S on O's site next to Si on Hf's site in monoclinic HfO2 [P21/c] (charge -1, spin 1/2, on the O site with 4 Hf at a mean 2.20 Å, about C1 symmetry, nucleus: O with 1 Si at 1.66 Å and 2 Hf at 2.10 to 2.19 Å, 1.66 Å from the atom with the most spin) was studied in DFT-HSE06 (remark: this charge is never the stable one), where its PAW-sphere p spin population of the atom equals 0.018 electrons.
V_O-Nb_Zr in monoclinic ZrO2 (charge -2, spin 1/2, on the O site with 4 Zr at a mean 2.21 Å, about C1 symmetry, nucleus: O with 2 Zr at 1.99 to 2.08 Å and 1 Nb at 2.32 Å, 2.32 Å from the atom with the most spin) was studied in DFT-HSE06, where its PAW-sphere p spin population of the atom equals 0.003 electrons.